DFT results

ωB97M-V//r2SCAN+rVV10 run on hydroxylated monoclinic ZrO2 (-111) surface with a bridging OH density of 4.5 nm⁻², HfCl4 adsorbed on a full inhibitor layer of ethanol (bound by EtOH + OH* → C2H5O* + H2O; 4.5 per nm²), 1.33 nm² supercell (remark: not checked against measurements) finished: molecular E_ads, negative for exothermic adsorption = -0.52 eV
r2SCAN+rVV10 run on OH-terminated amorphous HfO2 (6.7 OH nm⁻²), (cyclopentadienyl)tris(dimethylamido)hafnium adsorbed on a full inhibitor layer of hexafluoroacetylacetone (enol) (bound by Hhfac + OH* → C5HO2F6* + H2O; 2.5 per nm²), 1.19 nm² supercell (remark: not checked against measurements; one patch of a glass that a learned potential made) finished: molecular E_ads, negative for exothermic adsorption = -0.75 eV